Calculated properties

CsLiCdO2 [P-1, no. 2], (010) surface, 5.6 Å film by HSE → surface energy 0.4 J/m²
ordered MgSn0.5Si0.5As2 [I-4, no. 82], (100) surface, 9.0 Å film by LDA (remark: doubtful: it includes the strain energy of another functional's geometry) → surface energy 0.9 J/m²
Co3CuAl4 [P4/mmm, no. 123], (110) surface, 8.0 Å film by LDA (remark: doubtful: it includes the strain energy of another functional's geometry) → surface energy 2.3 J/m²
Ta2NbSiC4 [P3m1, no. 156], (11-20) surface, 4.9 Å film by SOGGA (remark: doubtful: it includes the strain energy of another functional's geometry) → surface energy 2.1 J/m²
YWO4 [Cmmm], (010) surface, 10.3 Å film by GGA-PBEsol → surface energy 0.6 J/m²
NaAsS2 [C2/c, no. 15], (001) surface, 8.2 Å film by rev-vdW-DF2 (remark: doubtful: it includes the strain energy of another functional's geometry) → surface energy 0.3 J/m²
NbPt8 [I4/mmm], (001) surface, 3.9 Å film by rMS-RPBEl (remark: doubtful: it includes the strain energy of another functional's geometry) → surface energy 2.3 J/m²
NaRhS2 [P-3m1, no. 164], (11-20) surface, 10.8 Å film by GGA-PBEsol → surface energy 1.1 J/m²
La2Pd3Zn6 [P-62m], (10-10) surface, 19.8 Å film by GGA-PBEsol → surface energy 1.2 J/m²
PtCu3 [R-3m, no. 166], (11-20) surface, 4.0 Å film by r²SCAN → surface energy 1.9 J/m²
ZnO [Pnma, no. 62], (100) surface, 14.2 Å film by LDA (remark: doubtful: it includes the strain energy of another functional's geometry) → surface energy 0.8 J/m²
TiV2 [I4/mmm, no. 139], (110) surface, 10.7 Å film by PET-MAD-S 1.6 (machine-learned potential) → surface energy 2.4 J/m²
ZrNi3Ge2 [P63/mmc, no. 194], (10-10) surface, 10.3 Å film by MACE-MPA-0 (machine-learned potential) → surface energy 1.6 J/m²
Zr3CuAl3Si2 [P-62m, no. 189], (10-10) surface, 17.4 Å film by LDA (remark: doubtful: it includes the strain energy of another functional's geometry) → surface energy 2.0 J/m²
ZrPd2In [Fm-3m, no. 225], (110) surface, 6.9 Å film by HSE (remark: doubtful: it includes the strain energy of another functional's geometry) → surface energy 1.4 J/m²
AuAg5 [P-62m, no. 189], (10-10) surface, 8.6 Å film by GAM (remark: doubtful: it includes the strain energy of another functional's geometry) → surface energy 0.7 J/m²
Ti2Co6B [Fm-3m, no. 225], (111) surface, 4.2 Å film by PET-OMat-S (machine-learned potential) → surface energy 2.4 J/m²
Sc2Ir6B [Fm-3m, no. 225], (111) surface, 4.6 Å film by HSE12s (remark: doubtful: it includes the strain energy of another functional's geometry) → surface energy 2.6 J/m²
Na2CN2 [C2/m, no. 12], (010) surface, 14.8 Å film by MACE-MPA-0 (machine-learned potential) → surface energy 0.4 J/m²
Fe2Al [P-3m1], (0001) surface, 10.2 Å film by GGA-PBEsol → surface energy 2.9 J/m²
Ag9Cu [P4/m, no. 83], (110) surface, 4.5 Å film by SCAN+rVV10 (remark: doubtful: it includes the strain energy of another functional's geometry) → surface energy 1.3 J/m²
Cs2PoI6 [Fm-3m, no. 225], (111) surface, 6.8 Å film by HSE → surface energy 0.0 J/m²
FePd3Cu [Cmcm, no. 63], (001) surface, 5.8 Å film by r²SCAN (remark: doubtful: it includes the strain energy of another functional's geometry) → surface energy 1.8 J/m²
La3Ti2N6 [I4/mmm, no. 139], (101) surface, 7.7 Å film by SevenNet-0 (machine-learned potential) → surface energy 0.9 J/m²